Q: What does LAK give for Zr2TiPtSi4 (Pm) (remark: doubtful: it includes the strain energy of another functional's geometry)?
A: The energy of formation is -0.61 eV per atom.

Q: What does DFT-r2SCAN give for Au2BiScO4 (P-3m1) (-1.5% biaxial strain in the (0001) plane)?
A: The lattice constant a is 3.389 Å, the density is 9.432 g/cm³, the mean distance to the nearest neighbour is 2.090 Å, the shortest distance from Sc to its first shell of neighbours is 2.169 Å, the longest distance from Sc to its first shell of neighbours is 2.169 Å and the strain normal to the (0001) plane is 1.127 %.

Task: estimate the EAM (force field) result for Pt$_3$Ag (Pm-3m, cubic).
Answer: bulk modulus 258 GPa

Task: estimate the PBE+D3(BJ) result for CdZn$_3$O$_4$ (P4mm, tetragonal).
Answer: volume 12.2 Å³ per atom

Task: estimate the DFT-PBEsol result for Ti$_3$Co$_3$Si$_2$Ge (P-6, hexagonal) (-1% (0001) biaxial strain).
Answer: volume 12.7 Å³ per atom

Q: What does mBJ give for rhombohedral BiFeO$_3$ (R3c, rhombohedral) (+3.6% (0001) biaxial strain) (remark: doubtful)?
A: The hole mass (harmonic mean over directions) is 1.726 m_e.

Q: What does DFT-PBEsol give for MgCd$_3$Hg$_3$Te$_7$ (R3m, rhombohedral)?
A: The energy of formation is -0.34 eV per atom.

Q: What does DFT-PBEsol give for YScO$_3$ (P3m1, trigonal)?
A: The calculated smallest direct gap is 4.038 eV.

Q: What does HSE06@PBE give for HfZrSn$_2$Se$_8$ (C2, monoclinic) (-3% (010) biaxial strain) (remark: doubtful: the step to a band edge, which was taken from another method's bands, may not hold here)?
A: The calculated band gap is 1.59 eV.

Task: estimate the DFT-PBE result for InB$_3$N$_4$ (P-6m2, hexagonal).
Answer: density 3.744 g/cm³, mean distance to the nearest neighbour 1.624 Å, lattice constant a 3.229 Å, lattice constant c 9.982 Å and mean distance from the B site to its first shell of neighbours 1.767 Å

Q: What does DFT-PBE give for Al4Ga3As7 (R3m) (R3m order with 14% unlike pairs)?
A: The volume is 23.6 Å³ per atom.

Q: What does DFT-PBE give for InGa$_3$N$_4$ (P3m1, trigonal)?
A: The lattice constant a is 3.305 Å, the lattice constant c is 21.67 Å, the density is 6.158 g/cm³ and the mean distance to the nearest neighbour is 1.985 Å.